Computed values

Formula & Symmetry & Method & Remark & Result \\
\hline
hexagonal Ti₄C₂PSe & P6̄m2 & r2SCAN meta-GGA & metallic, and in good metals electrons carry most of the heat & electronic thermal conductivity κe at room temperature estimated using the Wiedemann-Franz law 25 W/m·K; B/G 1.37; compressional wave velocity 8.36 km s⁻¹; shear-wave speed cs 5.08 km s⁻¹; average sound speed v_avg 5.62 km s⁻¹; Debye temperature (ΘD) 711 K; minimum phonon thermal conductivity 1.9 W/m·K \\
tetragonal dysprosium cobalt carbide DyCoC & P4₂/mmc & r2SCAN meta-GGA & - & Bader volume averaged over Dy sites 15.5 Å³; Bader volume averaged over Co sites 16.6 Å³; Bader volume averaged over C sites 13.3 Å³ \\
tetragonal calcium copper palladium fluoride CaCuPdF₆ & P4₂nm & r2SCAN meta-GGA & - & hull distance 73 meV per atom; cohesive energy 4.14 eV/atom; density 4.41 g/cm^3 \\
rhombohedral Ba₂MgAg₆Ga intermetallic & R3̄m & r2SCAN meta-GGA & - & reflectance at 450 nm 53 %; reflectance at 550 nm 67 %; reflectance at 633 nm 71 %; reflectance at 650 nm 71 % \\
orthorhombic calcium actinium copper sulfide Ca₂AcCuS₄ & Cmcm & HSE06 hybrid DFT & - & computed minimum direct energy gap 2.40 eV; computed E_gap with SO coupling 2.17 eV; computed spin-orbit-corrected direct band-gap energy 2.40 eV \\
triclinic C₁₂H₂₈N₆NiO₆ & P1̄ & HSE06 hybrid DFT & - & computed bandgap 3.6 eV \\
o-MgB₁₂C₂ & - & r2SCAN meta-GGA & - & number of 2p electrons per boron atom in filled states 2.4; number of 2p electrons per carbon atom in filled states 3.3; occupied C 2p band center relative to the valence band maximum -3.89 eV \\
orthorhombic ruthenium iridium germanide RuIrGe₂ & Pmc2₁ & r2SCAN meta-GGA & - & mean net atomic charge of Ru from Bader analysis -0.27 e; mean net atomic charge of Ir from Bader analysis -0.61 e; mean net atomic charge of Ge from Bader analysis 0.44 e \\
tetragonal Sc₃GaAl₂ intermetallic & P4/mmm & r2SCAN meta-GGA & - & ΔEf -0.5 eV/atom \\
orthorhombic NbRuPd intermetallic & Cmcm & r2SCAN meta-GGA & - & CIELAB lightness L* 83; a* -1; color parameter b* 0.00; colour coordinate C* (CIELAB) 1 \\
orthorhombic CoRh₅Pt₆ intermetallic & Immm & r²SCAN + SOC & - & magneto-crystalline anisotropy energy density K_MCA 3.38 MJ/m³; magneto-crystalline anisotropy energy E_MCA 3.6 meV per magnetic atom; anisotropy field 17 T; dimensionless magnetic hardness (κ) 4.24; theoretical (BH)_max 47 kJ/m³; magnetization due to electron spin 0.49 T \\
La2Mo2O7 & I41/a & r²SCAN+U & - & mean atomic spin moment of molybdenum including its induced spin density 2 μB \\